DFT results

Ti3Be2Ge2 (Immm)
functional: DFT (r2SCAN)
G: 90 GPa
Young's modulus: 222 GPa

Ca2BiTaO6 (P21), temperature: 300, mass of: Bi, mass: 138.9
functional: Boltzmann equation in r2SCAN, with Bi's mass set to 138.9
wave-like tunneling fraction of the lattice thermal conductivity at 300 K from the Boltzmann transport equation in r2SCAN with the mass of one element altered: 25.43 %
four-phonon scattering fraction for heat-carrying modes at 300 K from the Boltzmann transport equation with r2SCAN and an altered atomic mass for one element: 13.7 %
phonon MFP at 50% κL accumulation at 300 K from the r2SCAN BTE with the atomic mass of one element modified: 27.2 nm
a-axis lattice thermal conductivity κ_lat at 300 K with mass substitution on one element (r2SCAN, phonon BTE): 2.31 W/m-K
r2SCAN lattice thermal conductivity κ_lat in the b direction at 300 K from the Boltzmann transport equation with one element's mass altered: 2.12 W/m-K
κL along c at 300 K (r2SCAN BTE, mass of one atomic species changed): 2.21 W/m-K

VMg₂O₃ (C2/m, #12)
functional: r2SCAN+U
remark: without scattering by spins
κL along a at 300 K (BTE, r2SCAN+U): 26.55 W/m-K
κ_lat,b (300 K, BTE, r²SCAN+U): 21.82 W/m-K
κL along c at 300 K (r2SCAN+U, phonon BTE): 26.42 W/m-K
maximum directional κL at 300 K from the r2SCAN+U phonon Boltzmann transport equation: 27.26 W/m-K
directionally averaged isotopically pure lattice thermal conductivity κ_lat at 300 K from the Boltzmann transport equation with r²SCAN+U: 25.69 W/m-K

PdZn (Cmmm), (311) surface
functional: DFT (r2SCAN)
vacuum work function: 4.6 eV